Calculated properties

We ran PBEsol on Al substituting for Ni at the coincidence interface of NiAl(110) with Si-terminated 3C-SiC(111) (one antisite atom per 1.16 nm², matched at 10:14 surface cells, rotated by 10.9°, SiC strained by 1.4% and -0.6%) (remark: the same calculation in r2SCAN missed its lab check; an idealized interface, with no sites tried inside the SiC; includes a transfer of charge that parted faces wouldn't have) and found that its Rice-Wang change in the work of separation per antisite atom (negative if embrittling) (antisite atom on the SiC fracture surface) is -1.34 eV.